Relaxed structures from a DFT study of these cases:
- bis(ethylcyclopentadienyl)ruthenium adsorbed on a full inhibitor layer of methanesulfonic acid (bound by MeSO3H → CH3SO3* + ½ H2; 5.6 per nm²) on bare TiN(100)
- the reaction Ru(EtCp)2 → C14H17Ru* + H* (by C-H scission, on the surface's metal atoms; Ru(EtCp)2 = bis(ethylcyclopentadienyl)ruthenium) at a full inhibitor layer of methanesulfonic acid (bound by MeSO3H → CH3SO3* + ½ H2; 5.6 per nm²) on bare TiN(100)
- bis(ethylcyclopentadienyl)ruthenium adsorbed on a full inhibitor layer of methanesulfonic acid (bound by MeSO3H → CH3SO3* + ½ H2; 5.6 per nm²), less one molecule per cell, on bare TiN(100)
- the reaction [CH3O3S]* + Ru(EtCp)2 → EtCp* + [CH3O3S]Ru(EtCp)* (Ru(EtCp)2 = bis(ethylcyclopentadienyl)ruthenium) at a full inhibitor layer of methanesulfonic acid (bound by MeSO3H → CH3SO3* + ½ H2; 5.6 per nm²), less one molecule per cell, on bare TiN(100)

They can include metastable forms and reference structures, such as a clean host or a free molecule. Learned potentials proposed many of the starting structures, and made any amorphous part.

A slab (C23H45N80O27RuS9Ti80), relaxed in r2SCAN+rVV10 with the first 80 atoms held:
265
Lattice="13.3585 0 0 0 13.3585 0 0 0 30" pbc="T T F"
N 0 0 6
N 6.679 0 6
Ti 4.676 0.668 6
Ti 11.355 0.668 6
N 2.672 1.336 6
N 9.351 1.336 6
Ti 0.668 2.004 6
Ti 7.347 2.004 6
N 5.343 2.672 6
N 12.023 2.672 6
Ti 3.34 3.34 6
Ti 10.019 3.34 6
N 1.336 4.008 6
N 8.015 4.008 6
Ti 6.011 4.676 6
Ti 12.691 4.676 6
N 4.008 5.343 6
N 10.687 5.343 6
Ti 2.004 6.011 6
Ti 8.683 6.011 6
N 0 6.679 6
N 6.679 6.679 6
Ti 4.676 7.347 6
Ti 11.355 7.347 6
N 2.672 8.015 6
N 9.351 8.015 6
Ti 0.668 8.683 6
Ti 7.347 8.683 6
N 5.343 9.351 6
N 12.023 9.351 6
Ti 3.34 10.019 6
Ti 10.019 10.019 6
N 1.336 10.687 6
N 8.015 10.687 6
Ti 6.011 11.355 6
Ti 12.691 11.355 6
N 4.008 12.023 6
N 10.687 12.023 6
Ti 2.004 12.691 6
Ti 8.683 12.691 6
Ti 0 0 8.112
Ti 6.679 0 8.112
N 4.676 0.668 8.112
N 11.355 0.668 8.112
Ti 2.672 1.336 8.112
Ti 9.351 1.336 8.112
N 0.668 2.004 8.112
N 7.347 2.004 8.112
Ti 5.343 2.672 8.112
Ti 12.023 2.672 8.112
N 3.34 3.34 8.112
N 10.019 3.34 8.112
Ti 1.336 4.008 8.112
Ti 8.015 4.008 8.112
N 6.011 4.676 8.112
N 12.691 4.676 8.112
Ti 4.008 5.343 8.112
Ti 10.687 5.343 8.112
N 2.004 6.011 8.112
N 8.683 6.011 8.112
Ti 0 6.679 8.112
Ti 6.679 6.679 8.112
N 4.676 7.347 8.112
N 11.355 7.347 8.112
Ti 2.672 8.015 8.112
Ti 9.351 8.015 8.112
N 0.668 8.683 8.112
N 7.347 8.683 8.112
Ti 5.343 9.351 8.112
Ti 12.023 9.351 8.112
N 3.34 10.019 8.112
N 10.019 10.019 8.112
Ti 1.336 10.687 8.112
Ti 8.015 10.687 8.112
N 6.011 11.355 8.112
N 12.691 11.355 8.112
Ti 4.008 12.023 8.112
Ti 10.687 12.023 8.112
N 2.004 12.691 8.112
N 8.683 12.691 8.112
Ti 4.678 0.665 10.227
Ti 11.348 0.666 10.232
Ti 0.668 1.997 10.228
Ti 7.348 2.011 10.232
Ti 3.338 3.344 10.228
Ti 10.024 3.341 10.227
Ti 6.012 4.672 10.226
Ti 12.69 4.677 10.224
Ti 1.999 6.006 10.226
Ti 8.673 5.998 10.22
Ti 4.668 7.348 10.228
Ti 11.367 7.323 10.216
N 9.351 8.016 10.237
Ti 0.684 8.683 10.219
Ti 7.331 8.683 10.218
N 12.021 9.351 10.236
Ti 3.346 10.018 10.225
Ti 10.005 10.044 10.224
Ti 6.018 11.36 10.232
Ti 12.7 11.367 10.218
Ti 2.004 12.695 10.228
Ti 8.683 12.688 10.226
N 6.682 0.003 10.261
N 13.357 0.003 10.257
N 2.674 1.337 10.259
N 9.35 1.337 10.261
N 5.342 2.671 10.26
N 12.024 2.67 10.26
N 1.334 4.005 10.26
N 8.016 4.005 10.259
N 4.007 5.344 10.259
N 10.685 5.34 10.253
N 0.003 6.68 10.252
N 6.675 6.678 10.255
N 2.673 8.013 10.258
N 5.341 9.353 10.256
N 1.34 10.688 10.254
N 8.011 10.686 10.256
N 4.009 12.023 10.259
N 10.688 12.025 10.255
Ti 9.357 8.018 12.223
Ti 12.015 9.348 12.221
N 4.686 0.651 12.291
N 11.345 0.681 12.303
N 0.675 1.984 12.292
N 7.341 2.026 12.3
N 10.029 3.326 12.294
N 3.329 3.359 12.294
N 6.021 4.661 12.293
N 12.68 4.694 12.289
N 2.008 5.994 12.292
N 8.676 6.039 12.292
N 4.664 7.367 12.294
N 11.349 7.357 12.332
N 0.651 8.704 12.292
N 7.361 8.663 12.289
N 3.347 10.002 12.29
N 12.697 11.329 12.291
N 6.008 11.374 12.303
N 1.995 12.708 12.295
N 8.694 12.671 12.291
Ti 6.687 0 12.371
Ti 2.672 1.336 12.369
Ti 9.354 1.336 12.371
Ti 5.345 2.672 12.369
Ti 12.022 2.671 12.372
Ti 1.33 4.008 12.372
Ti 8.026 4.018 12.372
Ti 4.006 5.346 12.369
Ti 10.692 5.355 12.363
Ti 6.673 6.68 12.364
Ti 13.349 6.685 12.362
Ti 2.662 8.015 12.368
Ti 5.349 9.352 12.363
N 10.024 10.005 12.351
Ti 1.341 10.688 12.359
Ti 8.022 10.677 12.367
Ti 4.009 12.022 12.367
Ti 10.685 12.01 12.361
Ti 13.349 13.35 12.363
O 6.942 0.133 14.401
O 9.13 1.211 14.407
O 2.922 1.454 14.395
O 5.101 2.547 14.393
O 12.262 2.776 14.399
O 1.086 3.873 14.394
O 8.297 4.172 14.4
O 10.489 5.255 14.386
O 4.249 5.464 14.398
O 6.423 6.567 14.39
O 0.2 6.787 14.385
O 2.389 7.88 14.394
O 5.606 9.473 14.39
O 7.816 10.524 14.41
O 1.59 10.801 14.385
O 3.766 11.895 14.399
O 10.913 12.085 14.409
O 13.095 13.192 14.404
H 11.51 8.498 14.891
S 3.952 2.121 15.246
S 13.298 3.44 15.249
S 9.322 4.871 15.23
S 5.277 6.135 15.246
S 1.218 7.478 15.228
H 9.831 8.028 15.196
S 6.635 10.129 15.245
S 2.618 11.458 15.244
S 7.966 0.808 15.25
S 11.968 12.727 15.255
H 10.348 9.693 15.518
C 10.656 8.646 15.562
H 12.964 10.62 15.645
H 4.981 0.07 15.782
H 0.963 1.38 15.771
H 6.329 4.093 15.777
H 2.266 5.466 15.833
H 7.635 8.068 15.801
H 3.647 9.4 15.763
H 8.96 12.117 15.813
H 10.305 2.833 15.858
O 7.437 1.887 16.034
O 3.42 3.187 16.047
O 8.797 5.992 15.961
O 4.74 7.198 16.048
O 0.649 8.571 15.968
O 6.11 11.21 16.029
O 11.456 0.389 16.123
O 12.769 4.5 16.056
O 2.078 12.512 16.057
C 4.563 0.902 16.343
C 0.55 2.211 16.336
C 5.911 4.924 16.34
C 7.244 8.923 16.347
C 3.227 10.227 16.33
C 12.571 11.426 16.26
C 9.888 3.687 16.388
C 1.822 6.301 16.372
C 8.553 12.955 16.373
H 3.715 0.579 16.941
H 5.328 1.39 16.944
H 13.06 1.888 16.934
H 1.319 2.692 16.936
H 6.68 5.424 16.926
H 8.022 9.41 16.93
H 2.375 9.898 16.922
H 3.989 10.707 16.94
H 11.728 11.084 16.854
H 0 11.838 16.888
H 9.322 0.077 16.971
H 9.019 3.39 16.971
H 10.648 4.178 16.992
H 5.076 4.597 16.954
H 0.968 5.974 16.959
H 2.57 6.814 16.973
H 11.281 7.138 16.964
C 11.074 8.212 16.973
H 6.417 8.618 16.983
H 7.696 12.644 16.966
H 12.018 8.701 17.215
C 10.074 8.525 18.042
H 9.089 6.565 18.442
H 10.334 10.74 18.358
H 12.898 4.709 18.589
C 9.821 9.823 18.608
C 9.163 7.617 18.67
H 13.311 7.137 18.814
H 11.365 5.52 18.92
C 12.345 5.28 19.336
C 8.362 8.339 19.606
C 8.765 9.708 19.566
C 13.082 6.558 19.713
H 12.193 4.64 20.207
H 0.69 6.302 20.166
H 7.582 7.926 20.227
Ru 10.464 8.488 20.19
H 8.349 10.513 20.152
H 13.213 9.45 20.268
C 12.321 7.436 20.655
C 12.511 8.845 20.823
C 11.306 7.038 21.584
H 10.925 6.037 21.711
C 11.625 9.309 21.843
H 11.539 10.324 22.196
C 10.879 8.188 22.313
H 10.124 8.206 23.084

A slab (C23H45N80O27RuS9Ti80), relaxed in r2SCAN+rVV10 with the first 80 atoms held:
265
Lattice="13.3585 0 0 0 13.3585 0 0 0 30" pbc="T T F"
N 0 0 6
N 6.679 0 6
Ti 4.676 0.668 6
Ti 11.355 0.668 6
N 2.672 1.336 6
N 9.351 1.336 6
Ti 0.668 2.004 6
Ti 7.347 2.004 6
N 5.343 2.672 6
N 12.023 2.672 6
Ti 3.34 3.34 6
Ti 10.019 3.34 6
N 1.336 4.008 6
N 8.015 4.008 6
Ti 6.011 4.676 6
Ti 12.691 4.676 6
N 4.008 5.343 6
N 10.687 5.343 6
Ti 2.004 6.011 6
Ti 8.683 6.011 6
N 0 6.679 6
N 6.679 6.679 6
Ti 4.676 7.347 6
Ti 11.355 7.347 6
N 2.672 8.015 6
N 9.351 8.015 6
Ti 0.668 8.683 6
Ti 7.347 8.683 6
N 5.343 9.351 6
N 12.023 9.351 6
Ti 3.34 10.019 6
Ti 10.019 10.019 6
N 1.336 10.687 6
N 8.015 10.687 6
Ti 6.011 11.355 6
Ti 12.691 11.355 6
N 4.008 12.023 6
N 10.687 12.023 6
Ti 2.004 12.691 6
Ti 8.683 12.691 6
Ti 0 0 8.112
Ti 6.679 0 8.112
N 4.676 0.668 8.112
N 11.355 0.668 8.112
Ti 2.672 1.336 8.112
Ti 9.351 1.336 8.112
N 0.668 2.004 8.112
N 7.347 2.004 8.112
Ti 5.343 2.672 8.112
Ti 12.023 2.672 8.112
N 3.34 3.34 8.112
N 10.019 3.34 8.112
Ti 1.336 4.008 8.112
Ti 8.015 4.008 8.112
N 6.011 4.676 8.112
N 12.691 4.676 8.112
Ti 4.008 5.343 8.112
Ti 10.687 5.343 8.112
N 2.004 6.011 8.112
N 8.683 6.011 8.112
Ti 0 6.679 8.112
Ti 6.679 6.679 8.112
N 4.676 7.347 8.112
N 11.355 7.347 8.112
Ti 2.672 8.015 8.112
Ti 9.351 8.015 8.112
N 0.668 8.683 8.112
N 7.347 8.683 8.112
Ti 5.343 9.351 8.112
Ti 12.023 9.351 8.112
N 3.34 10.019 8.112
N 10.019 10.019 8.112
Ti 1.336 10.687 8.112
Ti 8.015 10.687 8.112
N 6.011 11.355 8.112
N 12.691 11.355 8.112
Ti 4.008 12.023 8.112
Ti 10.687 12.023 8.112
N 2.004 12.691 8.112
N 8.683 12.691 8.112
Ti 4.678 0.664 10.228
Ti 11.349 0.666 10.232
Ti 0.668 1.997 10.229
Ti 7.347 2.01 10.231
Ti 3.337 3.343 10.23
Ti 10.025 3.34 10.226
Ti 6.011 4.673 10.226
Ti 12.692 4.676 10.225
Ti 1.999 6.007 10.228
Ti 8.673 5.998 10.22
Ti 4.669 7.349 10.229
Ti 11.367 7.324 10.216
N 9.351 8.016 10.237
Ti 0.685 8.683 10.221
Ti 7.331 8.684 10.219
N 12.022 9.351 10.235
Ti 3.347 10.019 10.227
Ti 10.005 10.044 10.224
Ti 6.018 11.36 10.234
Ti 12.7 11.368 10.22
Ti 2.004 12.694 10.229
Ti 8.683 12.688 10.227
N -0.001 0.003 10.258
N 6.682 0.003 10.261
N 2.673 1.337 10.26
N 9.35 1.336 10.26
N 5.342 2.671 10.26
N 12.024 2.67 10.261
N 1.334 4.005 10.261
N 8.016 4.005 10.256
N 4.006 5.344 10.26
N 10.685 5.34 10.251
N 0.004 6.68 10.253
N 6.675 6.679 10.256
N 2.674 8.014 10.258
N 5.342 9.354 10.259
N 1.34 10.688 10.255
N 8.011 10.686 10.257
N 4.009 12.023 10.26
N 10.688 12.026 10.255
Ti 9.357 8.018 12.225
Ti 12.014 9.348 12.221
N 4.686 0.652 12.293
N 11.345 0.682 12.303
N 0.675 1.985 12.296
N 7.341 2.025 12.299
N 10.029 3.325 12.289
N 3.328 3.359 12.296
N 6.02 4.661 12.292
N 12.68 4.695 12.29
N 2.007 5.994 12.294
N 8.676 6.038 12.293
N 4.664 7.367 12.295
N 11.35 7.355 12.328
N 0.652 8.704 12.293
N 7.362 8.663 12.292
N 3.349 10.002 12.293
N 10.024 10.007 12.348
N 12.697 11.329 12.293
N 6.008 11.374 12.307
N 1.995 12.708 12.296
N 8.694 12.672 12.292
Ti 6.688 0.001 12.373
Ti 2.671 1.336 12.371
Ti 9.354 1.337 12.371
Ti 5.344 2.672 12.369
Ti 12.022 2.671 12.374
Ti 1.329 4.008 12.375
Ti 8.024 4.016 12.364
Ti 4.005 5.346 12.37
Ti 10.693 5.355 12.357
Ti 6.673 6.679 12.365
Ti 13.35 6.685 12.364
Ti 2.662 8.015 12.369
Ti 5.351 9.353 12.369
Ti 1.342 10.688 12.361
Ti 8.023 10.677 12.369
Ti 4.01 12.022 12.37
Ti 10.684 12.011 12.362
Ti 13.348 13.349 12.366
O 6.945 0.138 14.403
O 9.133 1.216 14.407
O 2.922 1.455 14.396
O 5.1 2.55 14.394
O 12.256 2.779 14.404
O 1.077 3.879 14.4
O 8.297 4.155 14.388
O 10.492 5.242 14.376
O 4.245 5.466 14.401
O 6.418 6.571 14.388
O 0.197 6.8 14.392
O 2.396 7.873 14.393
O 5.62 9.468 14.401
O 7.826 10.522 14.416
O 1.591 10.801 14.386
O 3.766 11.898 14.4
O 10.905 12.091 14.408
O 13.092 13.189 14.407
H 11.439 8.623 14.742
H 9.785 8.051 15.035
S 3.951 2.123 15.247
S 9.31 4.88 15.207
S 5.275 6.138 15.246
S 1.224 7.482 15.231
S 2.618 11.46 15.246
S 7.969 0.816 15.251
S 13.292 3.441 15.256
S 6.648 10.128 15.254
S 11.963 12.725 15.255
C 10.595 8.666 15.443
H 10.246 9.699 15.503
H 12.955 10.615 15.636
H 4.984 0.074 15.784
H 0.972 1.387 15.771
H 6.329 4.097 15.777
H 2.243 5.456 15.843
H 7.659 8.072 15.82
H 3.646 9.403 15.766
H 8.955 12.126 15.822
H 10.288 2.864 15.902
O 8.771 6.022 15.893
O 7.439 1.897 16.032
O 3.417 3.189 16.047
O 0.672 8.584 15.971
O 6.122 11.21 16.037
O 11.456 0.386 16.129
O 12.762 4.497 16.069
O 4.741 7.2 16.05
O 2.073 12.513 16.057
C 4.563 0.905 16.345
C 0.548 2.211 16.339
C 5.911 4.927 16.34
C 3.232 10.233 16.333
C 12.555 11.414 16.255
C 9.866 3.732 16.405
C 1.82 6.304 16.378
C 7.26 8.924 16.364
C 8.552 12.967 16.379
H 11.297 7.048 16.671
C 11.081 8.114 16.786
H 11.703 11.068 16.835
H 3.715 0.58 16.942
H 5.326 1.394 16.946
H 13.057 1.877 16.929
H 1.308 2.695 16.948
H 6.677 5.428 16.927
H 2.386 9.909 16.935
H 4.001 10.715 16.932
H 13.335 11.817 16.897
H 9.325 0.089 16.973
H 8.995 3.452 16.993
H 10.621 4.242 16.998
H 5.075 4.598 16.953
H 0.967 5.998 16.98
H 2.584 6.809 16.965
H 6.428 8.613 16.992
H 12.035 8.589 17.014
H 8.033 9.41 16.958
H 7.695 12.664 16.975
C 10.167 8.321 17.953
H 9.179 6.34 18.223
H 12.506 5.364 18.487
H 10.547 10.466 18.522
C 9.313 7.351 18.571
C 10.029 9.536 18.71
H 0.241 7.807 19.134
H 11.447 3.249 19.176
H 10.353 4.583 19.583
C 12.446 5.133 19.554
C 8.668 7.953 19.695
C 11.324 4.134 19.804
H 0.047 4.667 19.815
C 9.109 9.308 19.781
C 12.976 7.641 20.002
Ru 10.836 7.983 19.988
C 12.314 6.411 20.323
H 7.965 7.471 20.358
H 8.803 10.032 20.521
H 11.31 3.801 20.843
C 12.657 8.606 21.006
H 13.006 9.627 21.039
C 11.582 6.633 21.536
H 10.972 5.904 22.046
C 11.792 7.982 21.955
H 11.375 8.446 22.835
